HgCr2O4 [I41/amd, no. 141], biaxial ε_∥ = -1%, (100) plane by HISS -> net magnetization 0.00 μB per atom
Cu2NCl [P-6m2, no. 187] by r²SCAN+rVV10 -> net magnetization 0.05 μB per atom
IrPt4Ag3 [P3m1, no. 156] by LDA (remark: doubtful) -> net magnetization 0.00 μB per atom
BaMn2In2 [I4/mmm, no. 139] by HSE -> net magnetization 0.00 μB per atom
YMn2B2 [I4/mmm, no. 139] by SCAN+rVV10 -> net magnetization 0.82 μB per atom
MnCo4Pd [P3m1] by GGA-PBEsol (remark: doubtful) -> net magnetization 0.89 μB per atom
CrCoPt2 [P4/mmm, no. 123], +4.5% biaxial strain in (001), no Poisson relaxation by GGA-PBEsol (remark: doubtful) -> net magnetization 0.29 μB per atom
Cr2Al [P-3m1, no. 164], uud state by WC -> net magnetization 0.00 μB per atom
Rb2MnH4 [I4/mmm, no. 139] by BEEF-vdW (remark: not the ground state; doubtful: it relaxed to a cell whose proportions differ from the given one's by over 8%) -> net magnetization 0.71 μB per atom
Fe3Co4Ni3 [P3m1] by r²SCAN -> net magnetization 1.78 μB per atom
NiCu3O6 [Cmmm, no. 65] by vdW-DF -> net magnetization 0.22 μB per atom
Co5PdAl6 [Cmmm, no. 65], uniaxial [010] strain of +1.5% by MS-B86bl -> net magnetization 0.17 μB per atom